compound; theory; remark; log10 of the high-pressure rate constant in s⁻¹ (200 °C); log10 of the high-pressure rate constant in s⁻¹ (300 °C); log10 of the high-pressure rate constant in s⁻¹ (400 °C)
gas-phase reaction Zn(OtBu)2 → Zn(OH)(OtBu) + Me2C=CH2; transition-state theory on PBE0-D3(BJ); not checked against measurements; -12.7; -7.9; -4.6
the gas-phase reaction SiF3(NiPr2) → SiHF3 + iPrN=CMe2; transition-state theory on CCSD(T)//PBE0-D3(BJ); not checked against measurements; -19.0; -13.4; -9.4
gas-phase reaction InMe2(NEtMe) → InMe2(NHMe) + C2H4; transition-state theory on ωB97M(2)//PBE0-D3(BJ); not checked against measurements; -16.3; -11.1; -7.5
gas-phase reaction GaMe2(OiPr) → GaMe2(OH) + propene; transition-state theory on ωB97M-V//PBE0-D3(BJ); not checked against measurements; -15.3; -10.2; -6.6
gas-phase reaction SnMe3(NiPr2) → SnHMe3 + iPrN=CMe2; transition-state theory on ωB97M(2)//PBE0-D3(BJ); not checked against measurements; -13.5; -8.9; -5.6
gas-phase reaction Ti(NiPr2)(OMe)3 → Ti(NHiPr)(OMe)3 + propene; transition-state theory on ωB97M(2)//PBE0-D3(BJ); not checked against measurements; -18.6; -13.1; -9.2
gas-phase reaction Zr(NMe2)(OMe)3 → ZrH(OMe)3 + MeN=CH2; transition-state theory on r2SCAN-D4//PBE0-D3(BJ); "not checked against measurements; the saddle lies below the separated products"; -5.7; -2.4; -0.2
gas-phase reaction Mo(NtBu)2(OiPr)2 → Mo(NtBu)2H(OiPr) + Me2CO; transition-state theory on ωB97M(2)//PBE0-D3(BJ); "not checked against measurements; the saddle lies below the separated products"; -2.2; 0.6; 2.6
gas-phase reaction In(OiPr)3 → In(OH)(OiPr)2 + propene; transition-state theory on PBE0-D3(BJ); not checked against measurements; -12.5; -7.7; -4.3
the gas-phase reaction SnCl3(NEtMe) → SnCl3(NHMe) + C2H4; transition-state theory on PBE0-D3(BJ); not checked against measurements; -15.3; -10.3; -6.7
the gas-phase reaction Hf(NMe2)3(NiPr2) → HfH(NMe2)3 + iPrN=CMe2; transition-state theory on ωB97M(2)//PBE0-D3(BJ); "not checked against measurements; the saddle lies below the separated products"; -4.7; -1.6; 0.6
gas-phase reaction Zr(iPr)Cl3 → ZrHCl3 + propene; transition-state theory on ωB97M-V//PBE0-D3(BJ); "not checked against measurements; the saddle lies below the separated products"; -0.3; 2.0; 3.7
gas-phase reaction Si2H6 → SiH2 + SiH4; transition-state theory on CCSD(T)//ωB97M-V; "not checked against measurements; the saddle lies below the separated products"; -7.3; -3.1; -0.5
gas-phase reaction TiEt(OMe)3 → TiH(OMe)3 + C2H4; transition-state theory on ωB97M(2)//PBE0-D3(BJ); not checked against measurements; -5.0; -1.9; 0.4
the gas-phase reaction S(NEt2)2 → S(NHEt)(NEt2) + C2H4; transition-state theory on CCSD(T)//PBE0-D3(BJ); not checked against measurements; -17.7; -12.2; -8.4
gas-phase reaction GaCl2(OiPr) → GaCl2(OH) + propene; transition-state theory on ωB97M(2)//PBE0-D3(BJ); not checked against measurements; -13.2; -8.4; -5.1
the gas-phase reaction Si(NMe2)3(NEt2) → SiH(NMe2)3 + EtN=CHMe; transition-state theory on ωB97M-V//PBE0-D3(BJ); not checked against measurements; -22.0; -15.9; -11.6
gas-phase reaction AsH2(NiPr2) → AsH2(NHiPr) + propene; transition-state theory on ωB97M-V//PBE0-D3(BJ); not checked against measurements; -16.6; -11.4; -7.7
gas-phase reaction AlMe2(NMe2) → AlHMe2 + MeN=CH2; transition-state theory on CCSD(T)//PBE0-D3(BJ); "not checked against measurements; the saddle lies below the separated products"; -5.3; -2.0; 0.3
gas-phase reaction Si(OtBu)4 → Si(OH)(OtBu)3 + Me2C=CH2; transition-state theory on PBE0-D3(BJ); not checked against measurements; -10.6; -6.2; -3.1
gas-phase reaction Sr(NMe2)2 → SrH(NMe2) + MeN=CH2; transition-state theory on PBE0-D3(BJ); "not checked against measurements; the saddle lies below the separated products"; 0.1; 3.5; 5.6
gas-phase reaction W(OEt)5 → WH(OEt)4 + MeCHO; transition-state theory on r2SCAN-D4//PBE0-D3(BJ); "not checked against measurements; the saddle lies below the separated products"; -3.9; -0.9; 1.2
gas-phase reaction PH2I → PH + HI; transition-state theory on r2SCAN-D4//PBE0-D3(BJ); "not checked against measurements; the products need a change of spin"; -13.3; -8.3; -4.7
gas-phase reaction InMe2(NMe2) → InHMe2 + MeN=CH2; transition-state theory on ωB97M-V//PBE0-D3(BJ); not checked against measurements; -2.6; 0.3; 2.3
the gas-phase reaction GaH2(NHMe) → GaH + MeNH2; transition-state theory on ωB97M(2)//PBE0-D3(BJ); not checked against measurements; -16.0; -10.9; -7.3
gas-phase reaction Zr(MeCp)(OtBu)3 → Zr(MeCp)(OH)(OtBu)2 + Me2C=CH2; transition-state theory on ωB97M-V//PBE0-D3(BJ); not checked against measurements; -14.7; -9.8; -6.4
the gas-phase reaction SiCl3(NEtMe) → SiCl3(NHMe) + C2H4; transition-state theory on ωB97M-V//PBE0-D3(BJ); not checked against measurements; -20.7; -14.7; -10.4
the gas-phase reaction Zn(tBu)2 → ZnH(tBu) + Me2C=CH2; transition-state theory on PBE0-D3(BJ); not checked against measurements; -6.5; -3.0; -0.4
gas-phase reaction BiH2(CF3) → BiH + CHF3; transition-state theory on ωB97M-V//PBE0-D3(BJ); "not checked against measurements; the products need a change of spin"; -5.0; -1.8; 0.5
the gas-phase reaction Hf(NMe2)3(OMe) → HfH(NMe2)3 + HCHO; transition-state theory on PBE0-D3(BJ); "not checked against measurements; the saddle lies below the separated products"; -14.8; -9.9; -6.4
the gas-phase reaction Mo(NEtMe)4 → Mo(NHMe)(NEtMe)3 + C2H4; transition-state theory on ωB97M(2)//PBE0-D3(BJ); not checked against measurements; -17.5; -12.0; -8.1
gas-phase reaction Mg(vinyl)2 → MgH(vinyl) + C2H2; transition-state theory on r2SCAN-D4//PBE0-D3(BJ); not checked against measurements; -6.9; -3.4; -0.9